First-principles data

Q: What does HSE06 ΔSCF on r²SCAN+rVV10 geometries give for a C atom (bonded to 3 H and N; 1.5 Å above the adsorbate-free surface's top heavy atom; one of 2 alike) of intact adsorbed Hf(NEtMe)4 on clean (111) facet of bixbyite-structured In$_{2}$O$_{3}$ (0.56 nm⁻² coverage) (remark: not checked against measurements)?
A: The C 1s core-level shift (CLS) vs. C bonded to 3 H and N in gas-phase TEMAH, averaged over 4 such atoms is 0.19 eV.

Q: What does PBEsol ΔSCF on r²SCAN+rVV10 geometries give for a C atom (in C4F5; bonded to 2 F and C) of reacted hexafluorobutadiene (split into F (on Hf) and C4F5 (on O)) on hydroxylated monoclinic HfO2(-111), with 2.3 terminal OH, 2.3 bridging OH and 2.3 H2O per nm² (coverage 0.76 per nm²) (remark: not checked against measurements; other products may be lower; less sure, as electrons probably drifted into a level that the hole pulls down)?
A: The C 1s core-level shift (CLS) from the line of C with bonds to 2 F and to C in gas-phase C$_{4}$F$_{6}$ is -2.06 eV.

Task: estimate the r²SCAN ΔSCF on r²SCAN+rVV10 geometries result for a C atom (bonded to 3 H and N; C-N 1.45 Å) of intact adsorbed Zr(NMe2)4 on monoclinic ZrO$_{2}$(-111) hydroxylated to 4.5 bridged OH groups/nm² (0.75 nm⁻² coverage) (remark: not checked against measurements; a bond of the surface opens).
Answer: ΔE$_{B}$(C 1s) referenced to the mean of 8 C atoms bonded to 3 H and N in gas-phase TDMAZ -0.34 eV, initial-state part of the C 1s shift (relative to C bonded to 3 H and N in gaseous Zr(NMe2)4, a mean over 8 such atoms) 0.72 eV and core-hole screening (final-state) term of the C 1s binding energy shift w.r.t. C with 3 H and one N neighbors in gas-phase TDMAZ, a mean over 8 such atoms -1.06 eV

Q: What does r²SCAN ΔSCF on r²SCAN+rVV10 geometries give for a C atom (bonded to 3 H and N; one of 6 alike) of intact adsorbed HfCp(NMe2)3 on clean (100) surface of germanium with p(2×2) ordering of buckled dimers (0.78 nm⁻² coverage) (remark: not checked against measurements; partly dissociated, with a bond stretched by over 18%)?
A: The C 1s BE shift with respect to C attached to 3 H and one N in the free CpHf(NMe2)3 molecule is -0.23 eV, the C 1s XPS binding energy shift due to initial-state effects, relative to C attached to 3 H and N in HfCp(NMe2)3 precursor vapor is 1.58 eV and the final-state (relaxation) contribution to the C 1s binding-energy shift vs C bound to 3 H and one N in gaseous CpHf(NMe2)3 is -1.81 eV.

Task: estimate the PBEsol ΔSCF on r²SCAN+rVV10 geometries result for a C atom (bonded to O and Mo, and to O and 2 Cu of the surface) of intact adsorbed Mo(CO)6 on clean (111) surface of Cu$_{2}$O (0.81 nm⁻² coverage) (remark: not checked against measurements; another termination may be more stable; the surface is metastable, as it has a lower form; partly dissociated, with a bond stretched by over 18%; includes a rearrangement of the slab; a bond of the surface opens; less sure, as electrons probably drifted into a level that the hole pulls down).
Answer: C 1s binding energy shift referenced to the C bonded to O and Mo in gas-phase hexacarbonylmolybdenum -1.04 eV

Task: estimate the PBEsol ΔSCF on r²SCAN+rVV10 geometries result for a C atom (bonded to 3 H and N; one of 4 alike) of intact adsorbed Mo(NtBu)2(NMe2)2 on clean Cu(111) surface (0.67 nm⁻² coverage) (remark: not checked against measurements).
Answer: core-level C 1s binding-energy shift (relative to C bonded to 3 H and N in gaseous Mo(NtBu)2(NMe2)2, after adding the adsorbate-free surface's work function) -0.40 eV

Q: What does PBEsol ΔSCF on r²SCAN+rVV10 geometries give for a C atom (in C2H5Zn; bonded to 3 H and C) of the adsorbed product of the step O-H* + ZnEt2 → O-ZnEt* + C2H6 on (0001) face of GaN with three quarters of its outermost gallium atoms bound to OH and the remainder to H$_{2}$O (0.95 nm⁻² coverage) (remark: not checked against measurements; the slab has an unscreened polarization field; the surface is metastable, as it has a lower form; the product may have lower forms)?
A: The ΔE$_{B}$(C 1s) versus C bonded to 3 H and C in ZnEt2 vapour is -1.31 eV.

Q: What does HSE06 ΔSCF give for a C atom (bonded to 1 C at 1.65 Å and 3 Si at 1.92 to 1.94 Å; bonded to the added C; 7.0 Å into the 4H-SiC from the other interface) at C on Si's site (charge 0; 6.8 Å into the 4H-SiC from the interface) in a stack of 4H-SiC(11-20) surface covered with nitrided SiO$_{2}$ (remark: atoms' shifts narrowly missed their lab check; one small model of the interface)?
A: The C 1s BE shift vs. the same atom without the defect is 0.69 eV.

Q: What does r²SCAN ΔSCF on r²SCAN+rVV10 geometries give for a C atom (in C5H7NiO2; bonded to O and 2 C; one of 2 alike) of the adsorbed product of the step Si-H* + Ni(acac)2 → Si-Ni(acac)* + Hacac on silicon (100) surface in the 2×1 reconstruction with one hydrogen atom bonded to each dimer atom (0.85 nm⁻² coverage) (remark: not checked against measurements; the product may have lower forms; less sure, as electrons probably drifted into a level that the hole pulls down)?
A: The core-level C 1s binding-energy shift (relative to C bonded to O and 2 C in gaseous Ni(acac)2) is -1.13 eV and the final-state (screening) part of the C 1s shift (relative to C bonded to O and 2 C in gaseous Ni(acac)2) is -1.47 eV.

Q: What does PBEsol ΔSCF on r²SCAN+rVV10 geometries give for a C atom (in C5HF6O2; bonded to O and 2 C; one of 2 alike) of reacted hexafluoroacetylacetone (enol) (split into C5HF6O2 (on Ti) and H (on O)) on bare rutile TiO2(110) (coverage 0.87 per nm²) (remark: not checked against measurements; other products may be lower)?
A: The core-level C 1s binding-energy shift (relative to C bonded to O and 2 C in gaseous Hhfac, a mean over 2 such atoms) is -1.27 eV.

Task: estimate the PBEsol ΔSCF on r²SCAN+rVV10 geometries result for a C atom (in C2H5; bonded to 2 H and C, and to Rh of the surface; one of 2 alike) of the adsorbed product of the step ZnEt* → Zn* + Et* (earlier: ZnEt2 dissociates at its bond to Et) on clean Rh(111) surface (1.01 nm⁻² coverage) (remark: not checked against measurements; the product may have lower forms).
Answer: C 1s CLS (reference: C bonded to 3 H and C in gas-phase Et2Zn, work function φ of the adsorbate-free surface added) -2.00 eV

Q: What does PBEsol ΔSCF on r²SCAN geometries give for C at the N position next to S at the N position (C$_\text{N}$–S$_\text{N}$) in c-boron nitride (charge 0, atom: C with 4 B at 1.54 to 1.56 Å, part of the defect) (remark: such values missed their lab check)?
A: The C 1s core-level shift with respect to C_N in the -1 charge state is 0.91 eV.